## Se–Bi pair (neutral atoms, isolated), lowest-lying state found, rV(r)/(Z_1Z_2) in atomic units
scalar-relativistic r2SCAN results
remark: not checked against measurements
screening function at r = 0.35 Å: 0.0834
screening function at r = 0.4 Å: 0.0659
screening function at r = 0.45 Å: 0.0524
screening function at r = 0.5 Å: 0.0415
screening function at r = 0.6 Å: 0.0269
screening function at r = 0.7 Å: 0.0183

## Rb–Zr pair (neutral atoms, isolated), lowest-lying state found, rV(r)/(Z_1Z_2) in atomic units
scalar-relativistic r2SCAN results
remark: not checked against measurements; r2SCAN's free Zr atom has a configuration that isn't the lowest in CCSD(T)
screening function at r = 1.8 Å: 0.000824
screening function at r = 2 Å: 0.000418
screening function at r = 2.2 Å: 0.000204
screening function at r = 2.4 Å: 9.22e-05
screening function at r = 2.6 Å: 2.62e-05
screening function at r = 2.8 Å: -1.97e-05